formula	system	theory	remark	result
clean Mo(110) surface	bis(cyclopentadienyl)dimethylhafnium adsorbed, 1.12 nm² surface unit cell	RPBE//r2SCAN+rVV10	not checked against measurements; the adsorbed molecule has a nearly broken bond	molecular adsorption energy, E(surface + molecule) − E(surface) − E(molecule) 0.73 eV
aminated (001) facet of monoclinic HfO2 with bridge sites occupied by NH2 at 3.8 groups/nm² and OH at 3.8 groups/nm²	reaction O-H* + Ru(tmm)(CO)3 → O-Ru(CO)3(tmm·H)* (Ru(tmm)(CO)3 = tricarbonyl(trimethylenemethane)ruthenium), at a gas pressure of 10 Pa, in a 1.06 nm² simulation cell	transition-state theory on optB88-vdW//r2SCAN+rVV10	r2SCAN+rVV10 missed its lab check on sticking probabilities; a lower path may exist; a lower, reacted state exists; crowded by its periodic images; the slab has a lower form; with estimated vibrations	common logarithm of the net per-site reaction rate in s⁻¹ at 150 °C, competition from other reactions ignored -21.0; common logarithm of the net per-site reaction rate in s⁻¹ at 250 °C, competition from other reactions ignored -16.9; common logarithm of the net per-site reaction rate in s⁻¹ at 350 °C, competition from other reactions ignored -14.1; common logarithm of the net per-site reaction rate in s⁻¹ at 450 °C, competition from other reactions ignored -12.1
clean Pt(111) surface	reaction C2H3O2* + H2 → AcOH + H* at a full inhibitor layer of acetic acid (bound by AcOH → C2H3O2* + ½ H2; 7.2 per nm²), at a gas pressure of 10 Pa, in a 1.67 nm² simulation cell	transition-state theory on optB88-vdW//r2SCAN+rVV10	r2SCAN+rVV10 missed its lab check on layers' densities and losses; a bond of the adsorbed molecule is much longer than in the gas	Arrhenius activation energy for reaction from the adsorbed state (250 °C) 0.13 eV; log10 k_fwd (k_fwd in s⁻¹, adsorbed reactant) at 250 °C 12.2
bare TiN(100) surface	reaction RuCpEt(CO)2 → Ru(C5H5)(CO)2* + Et* (RuCpEt(CO)2 = dicarbonyl(cyclopentadienyl)(ethyl)ruthenium), at a gas pressure of 10 Pa, in a 1.16 nm² simulation cell	transition-state theory on r2SCAN+rVV10	this method missed its lab check on sticking probabilities; a structure isn't fully relaxed	common logarithm of the net per-site reaction rate in s⁻¹ at 150 °C, competition from other reactions ignored -1.7; common logarithm of the net per-site reaction rate in s⁻¹ at 250 °C, competition from other reactions ignored 1.5; common logarithm of the net per-site reaction rate in s⁻¹ at 350 °C, competition from other reactions ignored 2.3; common logarithm of the net per-site reaction rate in s⁻¹ at 450 °C, competition from other reactions ignored 1.8
bare Cu(111)	reaction Hf(OiPr)4 → C12H27HfO4* + H* (by C-H scission; Hf(OiPr)4 = tetraisopropoxohafnium) at a full inhibitor layer of acetic acid (bound by AcOH → C2H3O2* + ½ H2; 6.7 per nm²), 1.48 nm² cell	rev-vdW-DF2//r2SCAN+rVV10	not checked against measurements; a product has no bond to the surface, and might desorb; the inhibitors move aside, over an unknown barrier	reaction energy with the products still adsorbed, referenced to the separated reactants 1.43 eV
OH-terminated wz-CoO(0001), 5.7 bridge-bonded OH per nm², a model for cobalt's native oxide	inhibitor layer of trimethoxy(propyl)silane (bound by Si(nPr)(OMe)3 + H* → SiC5H13O2* + CH4O), 1.40 nm² surface unit cell	HSE06-D3(BJ)//r2SCAN+rVV10	r2SCAN+rVV10 missed its lab check on layers' densities and losses	coverage-dependent reaction energy per added molecule (0 to 0.7 molecules per nm²) -1.06 eV
clean W(110) surface	reaction Hf(MeCp)2Me2 → C14H19Hf* + H* (by C-H scission; Hf(MeCp)2Me2 = dimethylbis(methylcyclopentadienyl)hafnium) at a full inhibitor layer of butanethiol (bound by BuSH → C4H9S* + ½ H2; 6.1 per nm²), less one molecule per cell,, at a gas pressure of 10 Pa, in a 1.48 nm² simulation cell	transition-state theory on r2SCAN+rVV10	not checked against measurements; a product has no bond to the surface, and might desorb; assumes that the H is carried off; the reference layer relaxed to a lower form; with estimated vibrations	common logarithm of the net per-site reaction rate in s⁻¹ at 150 °C, competition from other reactions ignored -19.7; common logarithm of the net per-site reaction rate in s⁻¹ at 250 °C, competition from other reactions ignored -16.5; common logarithm of the net per-site reaction rate in s⁻¹ at 350 °C, competition from other reactions ignored -14.4
amorphous MoO3 with 4.1 OH per nm² (a model of molybdenum's native oxide), carrying the product of O-H* + Ru(acac)2(CO)2 → O-Ru(acac)(CO)2* + Hacac	reaction Ru(acac)(CO)2* + H2 → RuH(CO)2* + Hacac, 1.46 nm² cell, gas at 10 Pa	transition-state theory on r2SCAN+rVV10	not checked against measurements; a lower path may exist; one patch of a glass that a learned potential made; the precursor's own reaction is doubtful	common logarithm of the net per-site reaction rate in s⁻¹ at 150 °C, competition from other reactions ignored -18.4; common logarithm of the net per-site reaction rate in s⁻¹ at 250 °C, competition from other reactions ignored -14.1; common logarithm of the net per-site reaction rate in s⁻¹ at 350 °C, competition from other reactions ignored -11.1; common logarithm of the net per-site reaction rate in s⁻¹ at 450 °C, competition from other reactions ignored -9.0
amorphous Al2O3 with 7.2 OH per nm², carrying the product of O-H* + Ru(EtCp)(NC4H4) → O-Ru(EtCp)* + pyrrole	reaction Ru(EtCp)* + H2 → RuH* + EtCpH, 1.11 nm² cell, gas at 10 Pa	transition-state theory on HSE06-D3(BJ)//r2SCAN+rVV10	not checked against measurements; from a constrained structure, not a true saddle; one patch of a glass that a learned potential made; the precursor's own reaction is doubtful; the reference surface relaxed to a lower form; the slab has a lower form; with estimated vibrations	log10 k_fwd (k_fwd in s⁻¹, adsorbed reactant) at 250 °C 4.4
β-Si3N4(0001) with 6.0 OH and 6.0 NH per nm², carrying the product of O-H* + RuCpEt(CO)2 → O-Ru(C5H5)(CO)2* + C2H6	H2 adsorbed, 1.50 nm² surface unit cell	r2SCAN+rVV10	not checked against measurements; the slab has a lower form	molecular adsorption energy, E(surface + molecule) − E(surface) − E(molecule) -0.08 eV
ruthenium (0001) surface with an ordered (2×2) oxygen adlayer in hcp hollows at 1/4 monolayer coverage	reaction Hf(OtBu)4 → C16H35HfO4* + H* (by C-H scission, on the surface's metal atoms; Hf(OtBu)4 = tetrakis(tert-butoxo)hafnium), 1.76 nm² surface unit cell	optB88-vdW//r2SCAN+rVV10	r2SCAN+rVV10 missed its lab check on barriers	ETS − E(separated reactants) -1.26 eV
Cu2O(100) with 5.6 bridging OH per nm² (a model of copper's native oxide)	reaction O-[C6H11]* + Ru(EtCp)2 → O-Ru(EtCp)* + [C6H11]EtCp (Ru(EtCp)2 = bis(ethylcyclopentadienyl)ruthenium) at a full inhibitor layer of 3-hexyne (bound by hexyne + H* → C6H11*; 2.8 per nm²), less one molecule per cell,, 1.43 nm² cell, gas at 10 Pa	transition-state theory on optB88-vdW//r2SCAN+rVV10	not checked against measurements; from a constrained structure, not a true saddle; with estimated vibrations	log10 k_fwd (k_fwd in s⁻¹, adsorbed reactant) at 250 °C -23.7